Calculated properties

Task: estimate the r2SCAN+rVV10 result for a free-standing (210) slab of antipolar orthorhombic (Pbca) HfO2 with 3 cation layers (indexed with a = 10.0 Å, b = 5.2 Å, c = 5.0 Å, no adsorbates) (remark: not checked against measurements; it may have no barrier to the lower form; only metastable; the k-mesh can miss a band edge).
Answer: E_vac − E_CBM(bulk) at the surface with the higher vacuum level 1.24 eV and EA (bulk band edge, lower-vacuum-level surface) 1.20 eV